Computed values

formula, symmetry, case, functional, remark, result
non-crystalline In-Zn oxide of metal composition In:Zn = 1:2, -, "In atom (with a share of the trapped electrons; neighbours O at 2.13, 2.15, 2.31 and 2.49 Å; nearest metal Zn at 2.71 Å; 1.71 Å from the defect) at an O vacancy with one H 3.9 Å away (charge -1; as H on metal; the missing O was bonded to 1 In and 3 Zn; the metals nearest to the vacant site are In at 1.7 Å, Zn at 1.8 Å, In at 2.4 Å, In at 2.5 Å and Zn at 3.2 Å)", r²SCAN, "a learned potential made the glass; it may ionize in a larger cell; metals trap two of the electrons, and in HSE06 such forms are almost never as stable as charge +1; includes a lasting rearrangement of the glass", gain of s electrons in the atom's sphere (relative to the same atom without the defect) 0.17
B adatom on Cu(110), -, -, RPBE, "the same calculation in r2SCAN+rVV10 missed its lab check on barriers; the adatom is metastable, as it's lower once it enters or rearranges the surface", hopping diffusion barrier in the easiest direction 0.214 eV
crystalline GaSb (F-43m) containing 6.25 Ge_Ga impurities per hundred Ga sites (1.1×10²¹ cm⁻³), -, "periodic impurity array (q = 0), undoped r2SCAN+rVV10 latt. params., w/o SOC", HSE06 on r²SCAN geometries, not checked against measurements, energy of the conduction valley at L relative to the band edge (undoped host) 0.178 eV; change on doping in the energy of the conduction valley at L relative to the band edge 0.171 eV; energy of the conduction valley at 0.81 of the way from Γ to X relative to the band edge (undoped host) 0.527 eV; change on doping in the energy of the conduction valley at 0.81 of the way from Γ to X relative to the band edge 0.094 eV
[Ge(C6H4O2)2(OH)2]²⁻ anion in water, -, "octahedral, singlet, ligand bound by 4 phenolic O; ligand, in any protonation state: catecholate", B3LYP-D4/C-PCM with 12 explicit outer waters, -, mean bond length from Ge to the ligand's phenolic O 1.938 Å; mean bond length from Ge to hydroxide 1.864 Å; number of hydrogen bonds donated to the outer waters 1; number of hydrogen bonds accepted from the outer waters 7
the reaction SiH2Cl2* → SiH2Cl* + Cl* on Co/Si-terminated CoSi(100) precovered with 3.2 Me-amd per nm², -, "1.56 nm² cell, Me-amd: N,N'-dimethylacetamidinate", RPBE//rev-vdW-DF2, not checked against measurements; it may split as it lands; the layer rearranges into a lower form than its reference; the layer has a lower arrangement that the search missed, reaction energy (each species adsorbed separately) 0.41 eV
quartz (silica), "P3221, #154", "Cu_{i}–Sn_{Si}, charge 0, spin 1/2, about C1 symmetry, nucleus: Si with 4 O at 1.59 to 1.62 Å, 3.21 Å from the atom with the most spin", HSE06, this charge is never the stable one; the isotropic part lacks core polarization, principal ²⁹Si hyperfine value (smallest in size) -2.15 MHz; principal ²⁹Si hyperfine value (middle in size) -2.40 MHz; principal ²⁹Si hyperfine value (largest in size) -6.06 MHz
ZnO (zinc oxide), -, "V_{O}–S_{O}, overall spin moment 1 μB when the defect charge is +1, 0 μB when it is 0", DD-r²SCAN, one charge is never the lowest (negative U); such values missed their lab check, "relaxation energy (charge +1, from the geometry of charge 0) 1.10 eV; Huang Rhys factor (charge +1, from the geometry of charge 0) 62; effective phonon energy (charge +1, along the +1/0 configuration coordinate) 15 meV; relaxation energy (charge 0, from the geometry of charge +1) 1.12 eV; Huang Rhys factor (charge 0, from the geometry of charge +1) 49; effective phonon energy (charge 0, along the +1/0 configuration coordinate) 20 meV"
zinc-blende GaAs, F-43m, "Ga on As's site next to N on As's site, charge -1, spin 1/2, about C1 symmetry, nucleus: As with 4 Ga at 2.46 to 2.51 Å, 3.88 Å from the atom with the most spin", HSE06, -, quadrupole coupling eQVzz/h of ⁷⁵As 27.6 MHz; field-gradient asymmetry η 0.18; net spin on the atom (in its Voronoi cell) 0.060 electrons; net s spin on the atom (in its PAW sphere) 0.003 electrons; net p spin on the atom (in its PAW sphere) 0.030 electrons; net d spin on the atom (in its PAW sphere) 0.001 electrons
pristine (-111) facet of m-ZrO2, -, "O atom (in CH3O; bonded to C, and to 2 Zr of the surface) of reacted SiMe3(OMe) (split into C3H9Si (on O) and CH3O (on Zr)), θ = 0.75 nm⁻²", PBEsol ΔSCF on r²SCAN+rVV10 geometries, "its lab check passed, but had no case like this; other products may be lower", "core-level O 1s binding energy (from the vacuum level of the adsorbate-free surface, calibrated to one measured line) 536.13 eV; core-level O 1s binding-energy shift (relative to the substrate's own line) 0.79 eV"
the aqueous cleavage of the Sn-N bond of Sn(OH)3-NHSn(OH)3 (a cluster model of the oxidised surface of a nitride of Sn) by HCl, -, "3 further explicit waters, etchant at 1 mol/L, its parts already together, a path on which the metal first binds the new group", B3LYP-D4/C-PCM, "this method missed its lab check; the metal has fewer neighbors than in many solids, so may react far more easily than its film; the metal may hold too few waters; ωB97M-V's barriers on metals are below measured ones; forms with a further bridge, which can be much lower, were left out", Gibbs energy rise at 25 °C (between the two points that set ωB97M-V's barrier) 65.9 kJ/mol
dissociation of adsorbed O3 into adsorbed O2 and O on CO-precovered Ir(111) (7.8 CO per nm²), -, A = 1.03 nm², optB88-vdW//rev-vdW-DF2, "the same calculation in rev-vdW-DF2 missed its lab check on clean surfaces' barriers; the layer rearranges into a higher form than its reference, and a lower one may exist; an adsorbed state may be short-lived; it may split as it lands; no saddle, as the path falls straight to the products; the top lies below the separated reactants or products", energy of the proposed path's top above the adsorbed reactant -0.07 eV
Al3Sc (scandium trialuminide), "Pm-3m, #221", "L1_2 structure, at 8 GPa hydrostatic pressure, shear on (111) along [11-2], other stresses relaxed, stress and strain measured from the pressurized state", r²SCAN, -, distance between the Al-Al neighbours that the load stretches most (at 0% shear strain) 2.817 Å; distance between the Al-Al neighbours that the load stretches most (at 1.4% shear strain) 2.836 Å; distance between the Al-Al neighbours that the load stretches most (at 3.5% shear strain) 2.865 Å; distance between the Al-Al neighbours that the load stretches most (at 7% shear strain) 2.917 Å; distance between the Al-Al neighbours that the load stretches most (at 10.5% shear strain) 2.974 Å; distance between the Al-Al neighbours that the load stretches most (at 14% shear strain) 3.038 Å
diamond (carbon), -, "O_{C}–Ge_{C}, charge +1, spin 1/2, about Cs symmetry, nucleus: Ge with 1 O at 1.77 Å and 3 C at 1.77 to 1.78 Å, part of the defect, 2.73 Å from the atom with the most spin", DD-PBE0 on HSE06 geometries, the isotropic part lacks core polarization, isotropic ⁷³Ge hyperfine coupling a 1.13 MHz; axial ⁷³Ge hyperfine coupling b (A∥ = a + 2b) -0.35 MHz
O interstitial near the amorphous HfO2/amorphous InGaZn4O7 interface, -, "0.3 Å into the amorphous HfO2 from interface 2, bonded to 1 O at charge +2, bonded to 1 Hf + 1 In + 1 Zn at charge -2, Fermi level at the VBM of amorphous InGaZn4O7, against O2 molecules", HSE06, one site in one model; includes a wider rearrangement of the stack; not converged with the cell's size; its depth differs with its charge; not checked against measurements, formation energy (charge +2) -1.51 eV
amorphous In-Ga-Zn oxide (In:Ga:Zn = 3:1:1), -, "O atom (bonded to 4 In at 2.10 to 2.26 Å), defect-free, quenched sample 6", r²SCAN with semicore states, such values missed their lab check; a learned potential made the glass, quadrupole coupling C_Q of ¹⁷O 1.95 MHz
bixbyite indium oxide, -, "Ti_{In}–N_{O}, charge state +2, C1 symmetry", PBEsol at r²SCAN's lattice, -, bond length N-O (at the defect) 1.484 Å
bare GaN(10-10), -, "ordered monolayer of the thiol C12H10S (R-SH → RS* + H*, R = biphenyl-4-yl, H* on a surface anion)", BEEF-vdW on rev-vdW-DF2 geometries, this kind of calculation missed its lab check, "packing density with the lowest energy per molecule (out of 2.43, 3.04 and 4.06) 3.04 molecules/nm²"
gaseous VCl3(OEt), -, name: trichloro(ethoxo)vanadium, G0W0@ωB97X-D3(BJ)//ωB97X-D3(BJ), not checked against measurements, "binding energy of occupied level 1 (counted from the highest, with levels of like energy grouped) 9.4 eV; binding energy of occupied level 2 (counted from the highest, with levels of like energy grouped) 11.4 eV; binding energy of occupied level 3 (counted from the highest, with levels of like energy grouped) 11.4 eV; binding energy of occupied level 4 (counted from the highest, with levels of like energy grouped) 11.5 eV; binding energy of occupied level 5 (counted from the highest, with levels of like energy grouped) 11.7 eV; binding energy of occupied level 6 (counted from the highest, with levels of like energy grouped) 12.3 eV"
"NH2/OH/NH-terminated a-Si2N2O (1.7, 3.4 and 3.4 groups/nm², respectively)", -, "etch step (*N)(*O)2Si(NH2) + HF(g) + NH3(g) → (*O)2SiF(NH2) + *NH + NH3(g) (HF breaking the Si-N back bond, with NH3 as the proton's relay), Si center, neighbors before reaction O (1.63 Å), O (1.64 Å), N (1.71 Å) and N (1.72 Å), scission of the 1.72 Å bond, 1.18 nm² cell", HSE06-D3(BJ)//r²SCAN+rVV10, "not checked against measurements; a proton is already shared or passed in the adsorbed state; one patch of a glass that a learned potential made; one site of one small amorphous model; other bonds change too; the surface is metastable, as it has a lower form", co-adsorption energy of both molecules before reaction (negative if bound) -1.60 eV
gas-phase protolysis Rh(EtCp)(chd) + HI → Rh(chd)I + EtCpH, -, "EtCpH: 1-ethylcyclopentadiene, chd: 1,3-cyclohexadiene", PBE0-D3(BJ)//ωB97X-D3(BJ), the same calculation in ωB97M-V missed its lab check on transition metals' reaction enthalpies, reaction enthalpy at 298 K 54.1 kJ/mol
"amorphous HfO2 with 6.7 OH per nm², then modified (OH replaced by Br: 3.3 per nm²)", -, "recoil ejection of Br from the surface, kick along the outward normal to the Br atom, which has 2 Br-Hf bonds to the surface and lies 2.00 Å below the highest atom, 1.19 nm² cell at 0 K, one trajectory after a recoil of 6.526 eV", r²SCAN molecular dynamics, a learned potential made the glass, rise of the Br (at 13.3 fs) 0.52 Å; rise of the Br (at 26.8 fs) 1.00 Å; rise of the Br (at 43.3 fs) 1.53 Å; rise of the Br (at 59.8 fs) 2.01 Å; rise of the Br (at 79.3 fs) 2.52 Å; rise of the Br (at 100.3 fs) 3.02 Å
FSG dielectric (SiOF) with [F] = 7 at.% (Si36F8O68), -, "reaction Si-O + H2S → Si-SH + H-O of one molecule with one Si-O bond, averaged over 3 representative bonds", PBE0-D3(BJ) on r²SCAN+rVV10 geometries, the same calculation in r2SCAN+rVV10 missed its lab check on reaction energies; the glass is a bond-switching model; at some sites the attacked bond doesn't fully break, "reaction energy (from the free gas and the empty glass, negative if favourable) 1.21 eV"
amorphous In-Ga-Zn-O (In:Ga:Zn = 2:1:3), -, "O atom (bonded to 1 In, 1 Ga and 1 Zn; 3.94 Å from the defect) at an O vacancy (charge 0; the missing O was bonded to 1 In and 2 Zn; nearest metals Zn at 1.2 Å, In at 1.8 Å, Zn at 2.5 Å, Zn at 3.3 Å and Zn at 3.3 Å)", HSE06 on r²SCAN geometries, such values missed their lab check; a learned potential made the glass, quadrupole coupling C_Q of ¹⁷O 5.12 MHz
single adatom of Au at a step of type A (square microfacet) on Pd(111), -, -, transition-state theory on PBEsol, "the same calculation in r2SCAN+rVV10 missed its lab check on barriers; the prefactor is assumed, and may be tenfold off", rate per path of descending the step by exchange (25 °C) 1800 s⁻¹; rate per path of descending the step by exchange (100 °C) 110000 s⁻¹; rate per path of descending the step by exchange (250 °C) 1.2e+07 s⁻¹; rate per path of descending the step by exchange (400 °C) 1.5e+08 s⁻¹
Si (silicon), -, "Co_{i}–Ga_{Si}, charge 0, spin 1, about C3v symmetry, nucleus: Co with 1 Ga at 2.43 Å and 9 Si at 2.45 to 2.76 Å, part of the defect and with the most spin", r²SCAN on HSE06 geometries, not checked against measurements, quadrupole coupling eQVzz/h of ⁵⁹Co 6.54 MHz
V_O near the a-La2O3/a-SiO2 interface, -, "2.4 Å into the amorphous La2O3 from interface 1, total charge 0, reaction: the O vacancy + H2 → 2 H on its cations", RPBE, one path at one site in one model; a lower spin state wasn't relaxed; not checked against measurements, energy of the final state relative to the neutral site alone and H2 in the gas -1.21 eV
GaSb (gallium antimonide), -, Pd_{Ga} center, HSE06, "an unsure finite-size correction; spin-orbit coupling matters here, and is left out; may be too deep; less sure for a partly filled d or f shell", transition level above valence band (0/-1) 0.27 eV; transition level below conduction band (0/-1) 0.60 eV
unpassivated (110) face of rutile-structured SnO2, -, "ordered monolayer of the thiol C11H25NS (R-SH → RS* + H*, R = 11-aminoundecyl, H* on a surface anion)", rev-vdW-DF2, this kind of calculation missed its lab check; sensitive to the slab's thickness, "packing density with the lowest energy per molecule (out of 2.33, 3.11 and 4.66) 2.33 molecules/nm²"
bare molybdenum (110) substrate, -, "band of the umbrella of CH3 bonded to C (mixed with the antisymmetric deformation of CH3 bonded to C; the lower in wavenumber of 2 such; one mode per cell) at the reacting site before the step Et* + H* → C2H6 (earlier: C2H6 dissociates at a bond to H), simulation cell of 1.1 nm²", r²SCAN+rVV10, -, share of the named motion in the band 55 %
"clean (010)-oriented NiSi surface (Pnma convention, b shorter than a and c)", -, "surface Si atom (bonded to H, 4 Ni and Si; 0.1 Å above the adsorbate-free surface's top heavy atom) beside intact adsorbed AlHMe2, θ = 0.89 nm⁻²", PBEsol ΔSCF on r²SCAN+rVV10 geometries, "its lab check passed, but had no case like this; the thin slab distorts; the surface is metastable, as it has a lower form; partly dissociated, with a bond stretched by over 18%; at best metastable, as a reacted form is lower", "core-level Si 2p3/2 binding energy (from the Fermi level, calibrated to one measured line) 99.64 eV; core-level Si 2p3/2 binding-energy shift (relative to the substrate's own line) -0.12 eV"
amorphous In-Ga-Zn-O (In:Ga:Zn = 1:4:1), -, "O atom (bonded to 1 In, 1 Ga and 1 Zn at 1.90 to 2.10 Å), no defects, quench #8", LAK on r²SCAN geometries, such values missed their lab check; a learned potential made the glass, quadrupole coupling C_Q of ¹⁷O 4.99 MHz
beta-gallium oxide, -, "Pd_{Ga} center, charge 0, spin 1/2, on the Ga site with 6 O at a mean 2.00 Å, about C1 symmetry, nucleus: Ga with 6 O at 1.89 to 2.10 Å, 3.08 Å from the atom with the most spin", PBEsol on HSE06 geometries, the isotropic part lacks core polarization, isotropic ⁶⁹Ga hyperfine coupling a -20.1 MHz; axial ⁶⁹Ga hyperfine coupling b (A∥ = a + 2b) 1.00 MHz